DFT results

[B2GP-PLYP-D3(BJ)//ωB97X-D3(BJ)] reaction CHF2CF2(g) → CHF2CF(g) + F(g), parent molecule: 1,1,2,2-tetrafluoroethyl radical (remark: not checked against measurements): bond dissociation energy at 0 K = 4.82 eV
[PBE0-D3(BJ)//ωB97X-D3(BJ)] the gas-phase dissociation TeO(OH)2 → TeO(OH) + OH (remark: not checked against measurements): bond dissociation energy at 0 K = 3.06 eV
[PBE0-D3(BJ)//ωB97X-D3(BJ)] Sb(OH)3 → Sb(OH)2 + OH (gas phase) (remark: not checked against measurements): bond dissociation energy at 0 K = 3.71 eV
[r²SCAN-D4//ωB97X-D3(BJ)] gas-phase dissociation NbEtCl4 → NbEtCl3 + Cl (remark: not checked against measurements): bond dissociation energy at 0 K = 3.37 eV
[PBE0-D3(BJ)//ωB97X-D3(BJ)] gas-phase dissociation NbCl4(SMe) → NbCl4 + SMe (remark: not checked against measurements): bond dissociation energy at 0 K = 2.06 eV
[r²SCAN-D4//ωB97X-D3(BJ)] the gas-phase dissociation IrH(CO)3 → IrH(CO)2 + CO (remark: not checked against measurements): bond dissociation energy at 0 K = 2.16 eV
[PBE0-D3(BJ)//ωB97X-D3(BJ)] the gas-phase dissociation SnH3(CF3) → SnH2(CF3) + H (remark: not checked against measurements): bond dissociation energy at 0 K = 3.11 eV
[B2GP-PLYP-D3(BJ)//ωB97X-D3(BJ)] reaction RuOBr3(g) → RuOBr2(g) + Br(g) (remark: not checked against measurements; a ground state's spin is unsure): bond dissociation energy at 0 K = 2.01 eV
[CCSD(T)//ωB97X-D3(BJ)] the gas-phase dissociation RhMeCl2 → RhCl2 + CH3 (remark: not checked against measurements; a ground state's spin is unsure): bond dissociation energy at 0 K = 2.05 eV
[ωB97M-V//ωB97X-D3(BJ)] the gas-phase dissociation Sc(NCO)3 → Sc(NCO)2 + NCO (remark: not checked against measurements): bond dissociation energy at 0 K = 5.18 eV
[r²SCAN-D4//ωB97X-D3(BJ)] the gas-phase dissociation GaH2(NEtMe) → GaH2 + NEtMe (remark: not checked against measurements): bond dissociation energy at 0 K = 3.18 eV
[B2GP-PLYP-D3(BJ)//ωB97X-D3(BJ)] gas-phase dissociation Mo(NtBu)2(OH)2 → Mo(NtBu)2(OH) + OH (remark: not checked against measurements): bond dissociation energy at 0 K = 4.57 eV